Calculated properties

compound; case; theory; remark; result
near-interface N_Si in the SiO2/Si(001) system; Δz = 1.4 Å into Si from interface 2, site with coordination 4 (all Si); HSE; "one site in one model; this method missed its lab check"; "transition level above valence band of amorphous SiO2 (0/-1) 4.79 eV; transition level below conduction band of amorphous SiO2 (0/-1) 2.69 eV"
C_i near SiO2/4H-SiC on the polar (0001) and (0001̄) faces (model 3); 0.9 Å into the amorphous SiO2 from interface 1, the Si face, (0001), of 4H-SiC against SiO2, bonded to 1 C + 1 H at charge +2, bonded to 1 C + 1 H + 1 Si at charge -2; HSE; "one site in one model; the defect moves or rebonds away from this site; this method missed its lab check"; "transition level above valence band of amorphous SiO2 (+1/0) 3.54 eV; transition level below conduction band of amorphous SiO2 (+1/0) 3.93 eV"
O vacancy near the interface of nitrided SiO2 on Si0.75Ge0.25(110) strained to Si; 3.4 Å from interface 1 in a-SiO2, coordinated by 2 Si; HSE; "one site in one model; one charge is only metastable; this method missed its lab check"; "transition level above valence band of amorphous SiO2 (+2/0) 2.84 eV; transition level below conduction band of amorphous SiO2 (+2/0) 4.63 eV; transition level above valence band of Si0.75Ge0.25 (+1/0) -1.74 eV; transition level below conduction band of Si0.75Ge0.25 (+1/0) 2.64 eV; transition level above valence band of amorphous SiO2 (+1/0) 2.07 eV; transition level below conduction band of amorphous SiO2 (+1/0) 5.40 eV"
interstitial O near the interface of amorphous SiO2 on monolayer MoS2; 7.8 Å into the amorphous SiO2 from interface 2, bonded to 1 O + 1 Si at charge 0, bonded to 2 Si at charge -2; HSE06+D3(BJ); "one site in one model; a metastable level; this method missed its lab check"; "transition level above valence band of amorphous SiO2 (-1/-2) 3.56 eV; transition level below conduction band of amorphous SiO2 (-1/-2) 3.91 eV"
oxygen vacancy near the interface of (1-100)-oriented GaN with SiO2; 5.4 Å from interface 1 in a-SiO2, coordinated by 2 Si; HSE; "one site in one model; a metastable level; this method missed its lab check"; "transition level above valence band of amorphous SiO2 (+1/0) 1.21 eV; transition level below conduction band of amorphous SiO2 (+1/0) 6.26 eV"